Calculated properties

Q: What does DFT (PBEsol) give for rhombohedral VTiC (space group R3m)?
A: The Debye characteristic temperature from elastic data is 441.6 K.

In the lab, Y (P63/mmc) shows a Debye temperature of 245 K (hcp, from elastic constants).
Task: estimate the DFT (PBEsol) result for hcp yttrium (space group P6₃/mmc).
Answer: Debye characteristic temperature from elastic data 251.1 K

Q: What does PET-OMAD-S (machine-learned potential) give for orthorhombic YScB₄ (space group Pmmm)?
A: The Debye characteristic temperature from elastic data is 871.4 K.

Measurements on Tc (A3, P63/mmc) find a Debye temperature of 411 K.
Task: estimate the DFT (r2SCAN) result for cubic Tc (technetium) (space group Fm3̄m).
Answer: Debye characteristic temperature from elastic data 490.3 K

Task: estimate the DFT (PBEsol) result for tetragonal LuScInN₃ (space group I4mm).
Answer: Debye characteristic temperature from elastic data 550.6 K

Task: estimate the DFT (PBEsol) result for tetra-auricupride (AuCu).
Answer: Debye characteristic temperature from elastic data 219.0 K

Task: estimate the DFT (PBEsol) result for tetragonal WVC₂ (space group P4̄m2).
Answer: Debye characteristic temperature from elastic data 373.1 K

Task: estimate the DFT (PBEsol) result for hexagonal RuIr (space group P6̄m2).
Answer: Debye characteristic temperature from elastic data 442.3 K

Task: estimate the DFT (PBEsol) result for TaTiW2 (space group P4/mmm).
Answer: Debye characteristic temperature from elastic data 276.1 K

Task: estimate the PET-OMAD-S (machine-learned potential) result for cubic Nb₆SnSb (space group Pm3̄).
Answer: Debye characteristic temperature from elastic data 346.0 K

Task: estimate the DFT (PBEsol) result for HfMoN2 (space group P-6m2).
Answer: Debye characteristic temperature from elastic data 508.6 K

Q: What does DFT (PBEsol) give for SbAuPdSn (space group P3m1)?
A: The Debye characteristic temperature from elastic data is 202.6 K.

As measured, ZnO (P63mc) at ambient pressure has a Debye temperature of 415 K.
Q: What does DFT (PBEsol) give for wurtzite zinc oxide (space group P6₃mc) (8 GPa)?
A: The Debye characteristic temperature from elastic data is 349.4 K.

Task: estimate the DFT (r2SCAN) result for ZrMoN (space group P3m1).
Answer: Debye characteristic temperature from elastic data 519.8 K

Measurements on PbMoO4 (I41/a) find a Debye temperature of 190 K (scheelite, from elastic constants).
Task: estimate the DFT (PBEsol) result for wulfenite (PbMoO4) (space group I41/a).
Answer: Debye characteristic temperature from elastic data 267.5 K

In experiments on GeO2 (rutile, P42/mnm) at ambient pressure, the Debye temperature is 773.3 K (293 K, from elastic constants, Hill average of single-crystal elastic constants, ultrasonic pulse).
Task: estimate the DFT (PBEsol) result for argutite (germanium dioxide) (1.5 GPa).
Answer: Debye characteristic temperature from elastic data 726.6 K